Simulation summary

When the recoil ejection of HfCl from the surface of a-HfO2 with each replaced O exchanged for 2 Cl, 2.5 per nm², starting from the bare surface (kick along the outward normal to the group HfCl as a whole with ligands that it shared with its neighbours, which has 3 Hf-O, 3 Hf-Cl and 1 Cl-Hf bonds to the surface and whose Hf lies 3.63 Å below the highest atom, 1.19 nm² cell at 0 K) is calculated with r2SCAN molecular dynamics (remark: not checked against measurements; a learned potential made the glass), the estimated kinetic energy of outward center-of-mass motion of escaped HfCl4 for a recoil of 20.44 eV is 2.41 eV and the estimated kinetic energy of outward center-of-mass motion of escaped HfCl4 for a recoil of 27.38 eV is 9.23 eV.